According to r²SCAN+D3(BJ), a selenium dopant on an iodine site in trigonal I6 V1 Zr1 [P3̄1m, no. 162] (1 in every 18 substituted) (remark: not the ground state) has a total spin moment per cell of 8 μ_B and a largest local spin magnetic moment μ_spin of 2.636 μ_B.
According to DFT (PBEsol), a neutral platinum monovacancy in orthorhombic Ca1 Cu1 O4 Pt1 [Imma, no. 74] (28-site supercell) (remark: doubtful: the moment doesn't fit the electron count, so bands are partly filled on this k-mesh) has a total spin moment per cell of 1.17 μ_B and a largest local spin magnetic moment μ_spin of 0.155 μ_B.
At the r2SCAN meta-GGA level, Pt substituting for Ir in FeIr3 [Pm-3m] (4.17% Pt) (remark: doubtful) shows a total spin moment per cell of 30.34 μ_B and a largest local spin magnetic moment μ_spin of 3.307 μ_B.
According to AM05, a selenium dopant on a fluorine site (2-fold site) in monoclinic Ba1 F5 Y1 [C2/c, no. 15] (1 in every 20 substituted) has a total spin moment per cell of 1 μ_B and a largest local spin magnetic moment μ_spin of 0.512 μ_B.
According to DFT (PBEsol), a tungsten dopant on a titanium site (10-fold site) in tetragonal Cu4 Ti3 [I4/mmm, no. 139] (1 in every 15 substituted) (remark: doubtful) has a total spin moment per cell of 0.000 μ_B.
At the r²SCAN+D3(BJ) level, a bromine dopant on a sulfur site (site 7 of 8) in trigonal ordered Mg₀.₂₅Zn₀.₇₅S [P3m1, no. 156] (1 in every 24 substituted) (remark: doubtful) shows a total spin moment per cell of 0.000 μ_B and a largest local spin magnetic moment μ_spin of 0.000 μ_B.
At the vdW-DF2 level, a neutral bromine monovacancy in a sheet of Br1 H1 I1 Y1 (36-site supercell) shows a total spin moment per cell of 1 μ_B.
At the r²SCAN+D3(BJ) level, a strontium dopant on a magnesium site in rhombohedral I4 Mg1 V1 [R3̄m, no. 166] (1 in every 4 substituted) shows a total spin moment per cell of 12 μ_B and a largest local spin magnetic moment μ_spin of 2.837 μ_B.
According to SOGGA, an antimony dopant on a hafnium site in rhombohedral Ba4 Hf1 O6 [R3̄c, no. 167] (1 in every 4 substituted) has a total spin moment per cell of 1 μ_B and a largest local spin magnetic moment μ_spin of 0.209 μ_B.
At the TM level, a neutral thallium-on-astatine antisite defect in cubic At1 Tl1 [Fm3̄m, no. 225] (32-site supercell) (remark: doubtful: the moment doesn't fit the electron count, so bands are partly filled on this k-mesh) shows a total spin moment per cell of 1.88 μ_B and a largest local spin magnetic moment μ_spin of 0.229 μ_B.
At the DFT (PBEsol) level, a rhodium dopant on a zirconium site in tetragonal ZrO₂ (1 in every 16 substituted) shows a total spin moment per cell of 1 μ_B and a largest local spin magnetic moment μ_spin of 0.561 μ_B.
At the DFT (PBEsol) level, a neutral nickel monovacancy (site 3 of 3) in rhombohedral Gd1 Mg2 Ni9 [R3̄m, no. 166] (36-site supercell) (remark: doubtful) shows a total spin moment per cell of 25.15 μ_B.
According to TASK, an iron dopant on a molybdenum site (next to 5 S and 1 Te) in monoclinic Mo2 S7 Te1 W2 [Pm, no. 6] (1 in every 4 substituted) has a total spin moment per cell of 2 μ_B and a largest local spin magnetic moment μ_spin of 2.949 μ_B.
At the r2SCAN meta-GGA level, a gallium dopant on a zinc site in tetragonal Cu2 O4 Zn1 [I4₁/amd, no. 141] (1 in every 4 substituted) (remark: not the ground state) shows a total spin moment per cell of 15 μ_B and a largest local spin magnetic moment μ_spin of 1.003 μ_B.
At the DD-r²SCANH level, a nitrogen dopant on an oxygen site (4-fold site) in rhombohedral Bi2 Ca1 O6 Sn1 [R3, no. 146] (1 in every 18 substituted) shows a total spin moment per cell of 1 μ_B and a largest local spin magnetic moment μ_spin of 0.546 μ_B.
At the rVV10 level, a substitutional selenium atom (site 2 of 2) in orthorhombic I [Cmcm, no. 63] (1 in every 32 substituted) (remark: doubtful: it relaxed to a cell whose proportions differ from the given one's by over 8%) shows a total spin moment per cell of 0.897 μ_B and a largest local spin magnetic moment μ_spin of 0.248 μ_B.
At the DFT (PBEsol) level, an aluminum dopant on a molybdenum site (next to 4 Se and 2 Te) in a sheet of Mo2 Se5 Te1 V1 (1 in every 6 substituted) (remark: doubtful) shows a total spin moment per cell of 0.000 μ_B.
According to HSE06+SOC, V substituting for Ga in zinc-blende GaP [F-43m] (1 in 27) has a total spin moment per cell of 2 μ_B, a largest local spin magnetic moment μ_spin of 1.905 μ_B and a maximum absolute m_orb over all atomic sites of 0.032 μ_B.
At the r2SCAN meta-GGA level, an antimony dopant on a selenium site (site 4 of 4) in monoclinic Mg3 Pb4 S3 Se4 [Cm, no. 8] (1 in every 12 substituted) (remark: doubtful: the moment doesn't fit the electron count, so bands are partly filled on this k-mesh) shows a total spin moment per cell of 0.556 μ_B and a largest local spin magnetic moment μ_spin of 0.132 μ_B.
At the MS2 level, a neutral cadmium-on-tellurium antisite defect in hexagonal Cd3 S2 Te1 [P6₃mc, no. 186] (48-site supercell) (remark: doubtful) shows a total spin moment per cell of 0.220 μ_B and a largest local spin magnetic moment μ_spin of 0.020 μ_B.
According to DFT-LDA, a bismuth dopant on a selenium site (site 1 of 9) in trigonal Hf3 S1 Se9 Zr2 [P3m1, no. 156] (1 in every 36 substituted) (remark: doubtful: the moment doesn't fit the electron count, so bands are partly filled on this k-mesh) has a total spin moment per cell of 0.705 μ_B and a largest local spin magnetic moment μ_spin of 0.137 μ_B.
According to DFT-LDA, a germanium dopant on an arsenic site (site 3 of 4) in rhombohedral Al4 As4 In1 P1 [R3m, no. 160] (1 in every 16 substituted) (remark: doubtful: the moment doesn't fit the electron count, so bands are partly filled on this k-mesh) has a total spin moment per cell of 0.556 μ_B and a largest local spin magnetic moment μ_spin of 0.074 μ_B.
According to r2SCAN meta-GGA, a zirconium dopant on a barium site (4-fold site) in palmierite-type Ba₃Nb₂O₈ [R3̄m, no. 166] (1 in every 6 substituted) (remark: doubtful: the moment doesn't fit the electron count, so bands are partly filled on this k-mesh) has a total spin moment per cell of 1.75 μ_B and a largest local spin magnetic moment μ_spin of 0.461 μ_B.
According to r2SCAN meta-GGA, the neutral hydrogen interstitial in tetragonal Na₃SbS₄ (32-site supercell) has a total spin moment per cell of 1 μ_B and a largest local spin magnetic moment μ_spin of 0.205 μ_B.
According to DFT (PBEsol), a tungsten dopant on an yttrium site in A-type Y₂O₃ (1 in every 18 substituted) has a total spin moment per cell of 3 μ_B and a largest local spin magnetic moment μ_spin of 1.396 μ_B.
At the SCAN level, a vanadium dopant on a tungsten site in tetragonal Cl4 O1 W1 [I4, no. 79] (1 in every 5 substituted) shows a total spin moment per cell of 0.993 μ_B and a largest local spin magnetic moment μ_spin of 0.197 μ_B.
At the BEEF-vdW level, an antimony dopant on a carbon site in rhombohedral C1 Mg1 N2 [R3̄m, no. 166] (1 in every 8 substituted) shows a total spin moment per cell of 0.999 μ_B and a largest local spin magnetic moment μ_spin of 0.202 μ_B.
According to optPBE-vdW, a neutral Sb-on-Ga antisite (site 5 of 8) in Ga8PAs4Sb3 [Cm] (32-atom cell) (remark: doubtful) has a total spin moment per cell of 0.196 μ_B and a largest local spin magnetic moment μ_spin of 0.032 μ_B.
At the PBEsol+SOC level, a bismuth dopant on a sulfur site in trigonal Cd3 S1 Te2 [P3m1, no. 156] (1 in every 4 substituted) (remark: doubtful) shows a total spin moment per cell of 0.001 μ_B and a largest local spin magnetic moment μ_spin of 0.000 μ_B.
At the r2SCAN meta-GGA level, a manganese dopant on a vanadium site in alpha-V₂O₅ [Pmmn, no. 59] (doped with 6.25% manganese) shows a total spin moment per cell of 2 μ_B and a largest local spin magnetic moment μ_spin of 1.611 μ_B.
According to r²SCAN+D4, a silver dopant on a magnesium site in monoclinic Au2 F8 Mg1 [P2₁/c, no. 14] (1 in every 4 substituted) has a total spin moment per cell of 1 μ_B and a largest local spin magnetic moment μ_spin of 0.561 μ_B.
At the v2-sregTM level, Ru substituting for Ti in tetragonal PbTiO3 [P4mm] (1 in 8) shows a total spin moment per cell of 2 μ_B and a largest local spin magnetic moment μ_spin of 1.312 μ_B.